DFT results

transition-state theory on rev-vdW-DF2//r2SCAN+rVV10 (no better than guessing on published processes) gives the initial uptake of (cyclopentadienyl)tris(dimethylamido)hafnium after the inhibitor pivalic acid (100 Pa; a full layer wherever it stays) on Cu(111) (clean) vs. a-SiO2 (4.1 OH nm⁻²) (precursor at 10 Pa) (remark: this method missed its lab check on sticking probabilities; first steps on ideal surfaces, not a film's selectivity; one patch of a glass that a learned potential made; the slab has a lower form; this approach missed its lab check on selectivity; uptake on Cu(111) is rough; uptake on SiO2 may be too low) a log10 of the ratio of the uptake rate on Cu(111) to that on SiO2 at 150 °C of 0.2.